{"compound": "Bi2P2TeS", "space_group": "Pmn21", "method": "DFT (LDA)", "calculated band gap Eg [eV]": 0.00}
{"compound": "ordered W0.4Mo0.6S1.2Se0.8", "space_group": "Cm", "system": "neutral W vacancy (next to 3 S and 3 Se), 30-atom supercell", "method": "DFT (PBEsol)", "remark": "doubtful", "net spin magnetization integrated over the cell [Bohr magnetons]": 0.000}
{"compound": "Y4Ru2Ag", "system": "(0001) film, about 8 Å thick (on the ordered crystal's own axes), with Gd for the outermost Y", "method": "PBEsol+DMFT", "remark": "4f levels left out", "calculated band gap Eg [eV]": 0.00}
{"compound": "Ta3B2(101) surface", "space_group": "P4/mbm", "system": "8.7 Å thin film", "method": "DFT (r2SCAN)", "surface energy γ [J m⁻²]": 3.83}
{"compound": "HfTa5C6", "space_group": "P-3m1", "system": "neutral Ta vacancy (site 2 of 3), 48-atom host supercell, chemical potentials taken from the elemental phases", "method": "PET-MAD-S 1.6 (machine-learned potential)", "defect formation energy [eV]": 4.20}
{"compound": "Ti4MoRu3", "space_group": "P4/mmm", "system": "neutral Mo vacancy, 32-atom host supercell, chemical potentials taken from the elemental phases", "method": "hybrid DFT (HSE06)", "remark": "doubtful: it includes the strain energy of another functional's geometry", "defect formation energy [eV]": 1.94}
{"compound": "CuInCr4S8", "space_group": "F-43m", "system": "Ti substituting for Cr, 1 in 8", "method": "hybrid DFT (HSE06)", "remark": "doubtful", "net spin magnetization integrated over the cell [Bohr magnetons]": 20, "max. atomic spin moment ms [Bohr magnetons]": 3.030}
{"compound": "niobium monoxide", "space_group": "Pm-3m", "method": "DFT (LDA)", "density of states within about 0.4 eV of the Fermi energy [states/eV per atom]": 0.419}
{"compound": "CeIrIn5", "space_group": "P4/mmm", "system": "substitutional Ga on the In site (12-fold site), 1-in-20 replacement", "method": "hybrid DFT (HSE06)", "density of states within about 0.4 eV of the Fermi energy [states/eV per atom]": 0.290, "spin polarization around the Fermi energy [%]": -3.99, "max. atomic spin moment ms [Bohr magnetons]": 0.966}
{"compound": "HfZrC(11-20) surface", "space_group": "P3m1", "system": "6.5 Å thin film", "method": "DFT (r2SCAN)", "work function φ [eV]": 3.18}
{"compound": "Ni2AgIn(10-10) surface", "space_group": "P-3m1", "system": "5.8 Å thin film", "method": "DFT (LDA)", "work function φ [eV]": 4.48}
{"compound": "Y3Rh9Sn3Si2", "space_group": "P-62m", "system": "substitutional Sc on the Y site, 1-in-6 replacement", "method": "DFT (PBEsol)", "ΔE_sub [eV]": 0.19}